Simulation summary

- Nb3Ga in Cmcm, #63: GGA-PBEsol energy of formation -0.2 eV/atom
- Ca4MgAl10C10 in C2/m, #12: r²SCANh energy of formation -0.3 eV/atom
- Mg3BiN in P6_3/mmc, #194: r²SCAN+rVV10 energy of formation -0.7 eV/atom
- Co4Pt5 in I4/mmm: r²SCAN energy of formation -0.1 eV/atom
- Mg3B4 in R-3m, #166: rev-vdW-DF2 energy of formation -0.1 eV/atom
- BiGa2O6 in P4_2/mnm, #136: r²SCAN energy of formation -1.3 eV/atom
- PbS in P4/nnc, #126: optB86b-vdW energy of formation -0.5 eV/atom; vs experiment: PbS (Fm-3m): formation enthalpy = -100.4 kJ/mol (298 K)
- Fr2Mg2(SO4)3 in P2_13, #198: HSE06 energy of formation -2.0 eV/atom
- PdPtTeS in P42212: HSE06 energy of formation -0.4 eV/atom
- ZnAlON in Pca2_1, #29: r²SCAN energy of formation -1.7 eV/atom
- AgFePtO4 in P2/m, #10: r²SCAN+U energy of formation -0.9 eV/atom
- Ba3Al2Bi4 in C2/c, #15: HSE06 energy of formation -0.7 eV/atom
- RaVO3 in P6_3/mmc, #194: r²SCAN energy of formation -2.9 eV/atom
- TbScSe2 in R-3m: r²SCAN energy of formation -1.9 eV/atom
- LiIr in P-6m2: GGA-PBEsol energy of formation -0.2 eV/atom
- ZrSn2Se4 in R-3m: r²SCAN+rVV10 energy of formation -0.9 eV/atom
- Hf8O15 in P1: r²SCAN energy of formation -3.7 eV/atom
- La3AuIn2 in P-3m1, #164: r²SCAN energy of formation -0.7 eV/atom
- ScSi in I41/amd: r²SCAN energy of formation -0.8 eV/atom
- Sc3Ti4N8 in R-3m, #166: r²SCAN energy of formation -1.9 eV/atom
- FePdSi in P-62m, #189: r²SCAN energy of formation -0.3 eV/atom
- LiLa2O3 in Immm, #71: r²SCAN energy of formation -3.0 eV/atom
- ScHf2N3 in Immm, #71: GGA-PBEsol energy of formation -2.0 eV/atom
- ZnSi2As2Te2 in P-42_1m, #113: HSE06 energy of formation -0.2 eV/atom
- FeSbSe in P21/c: r²SCAN+rVV10 energy of formation -0.2 eV/atom
- Cs2I4O11 in P21: HSE06 energy of formation -0.6 eV/atom
- Ba6Ga2O in P2_1/c, #14: r²SCAN energy of formation -0.8 eV/atom
- BiRh2AsTe2 in P21: r²SCAN+rVV10 energy of formation -0.5 eV/atom
- Zn2InPN4 in Pmn21: r²SCAN energy of formation -0.5 eV/atom
- KDyTe2 in R-3m, #166: r²SCAN+rVV10 energy of formation -1.7 eV/atom
- DyMgPdAg in F-43m: r²SCAN energy of formation -0.5 eV/atom
- CaBiScTiO6 in R3, #146: r²SCAN energy of formation -3.0 eV/atom